Computed values

A neutral Sb vacancy (site 3 of 3) in Ga6AlSb7 in R3 (28-atom cell) was studied in LDA (remark: doubtful), where its total spin magnetic moment of the cell equals 0.002 μ_B and its largest local magnetic moment (spin contribution) equals 0.000 μ_B.
Lead incorporated on the titanium sublattice in L12 TiCo3 (1 in 8) was studied in r²SCAN (remark: doubtful), where its unit-cell parameter a equals 3.612 Å, its ⟨dNN⟩ (dopant site, 12-fold coordination) equals 2.632 Å and its relative change in volume per atom equals 2.189 %.
Within HSE, orthorhombic Nb3AlC in Cmcm, no. 63 is found to have a DOS near EF (about ±0.4 eV) of 0.357 states/eV per atom.
A (11-20)-oriented surface of hexagonal RuO3 in P6322, no. 182 (11.8 Å film) was studied in HSE12 (remark: doubtful: it includes the strain energy of another functional's geometry), where its surface energy equals 0.03 J m⁻².
Within EV93, neutral antisite manganese on the copper sublattice in monoclinic SrCuMnSe3 in P21/m, no. 11 (24-atom cell) is found to have a DOS near EF (about ±0.4 eV) of 0.418 states/eV per atom, a near-EF spin polarization of 94.67 %, a total spin magnetic moment of the cell of 22 μ_B and a largest local magnetic moment (spin contribution) of 4.103 μ_B.
Within PET-MAD-S 1.6 (machine-learned potential), iodine incorporated on the sulfur sublattice (site 1 of 2) in tetragonal Y4CS3 in I4/mmm, no. 139 (1 in 12) is found to have a ΔE_sub of 3.55 eV.
A (100)-oriented surface of tetragonal MgZn2SSe2 in I-4m2, no. 119 (9.9 Å film) was studied in HSE, where its E_vac − E_CBM equals 3.37 eV.
The (001) surface of RhAsS in P213 (5.8 Å film) was studied in r²SCAN, where its ionization potential (IP) equals 5.16 eV.